{"compound": "BaAu₂O₂", "space_group": "I4₁/amd", "method": "MACE-MPA-0 (machine-learned potential)", "atomic volume [Å³ per atom]": 19.3}
{"compound": "V₃Al", "space_group": "Pm3̄n", "method": "BEEF-vdW", "remark": "doubtful", "atomic volume [Å³ per atom]": 13.9}